DFT results

PBEsol+D3(BJ) predicts that 6H-SiC (+1% isotropic strain within the (0001) plane) has a harmonic mean of the directional hole effective masses of 0.608 m_e. Experiment gives SiC (6H, P63mc) a hole mass of 1 m_e (p-type, Hall measurements).
GFN1-xTB (tight binding) gives Ga2AlP3 (space group I-4m2) (-1.6% biaxial strain in the (001) plane) a lowest optical phonon frequency at Γ (imaginary shown as negative) of 86.16 cm⁻¹.